Simulation summary

When a gain peak (mostly the scissor of NH2 bonded to two Ir) in the infrared difference spectrum (after less before, reacting groups only, field normal to the surface, 20 cm-1 line width) of the step N2H4 → NH2* + NH2* (N2H4 dissociates at its N-N bond) on clean Ir(111) (A_cell = 1.0 nm²) is calculated with r2SCAN+rVV10 (remark: such values missed their lab check in r2SCAN+rVV10; the product may have lower forms), the harmonic wavenumber is 1531 cm-1.
We ran r2SCAN+rVV10 on the reaction O-AlMe(OiPr)* + H2O → O-AlMe(OH)* + iPrOH (co-reactant's ligand exchange; following O-H* + AlMe2(OiPr) → O-AlMe(OiPr)* + CH4; the grafted Al is bonded to one O and one OH of the surface) on hydroxylated α-cristobalite SiO2(101) (single silanols, 4.9 OH/nm²) (lateral cell size 1.63 nm²) and found that its lower bound on the transition state's imaginary frequency is 525 cm-1.
When an extra Sb atom in amorphous Ti42Si8N50 (relaxed from the largest voids, mean over sites) is calculated with RPBE on r2SCAN geometries (remark: not checked against measurements; a learned potential made the glass; the glass settled further at some sites), the solution energy (against bulk Sb) is 0.73 eV.
When cyclo[CH(SiCl3)CHCHCHCH]* → cyclo[CH(SiCl2)CHCHCHCH]* + Cl* on the Si/Ti-terminated C54-TiSi2(131) surface (axes a < b < c) is calculated with r2SCAN+rVV10//rev-vdW-DF2 (remark: the same calculation in rev-vdW-DF2 missed its lab check), the activation barrier from the adsorbed reactant is 0.50 eV and the energy of the transition state relative to the gas-phase reactant is -1.41 eV.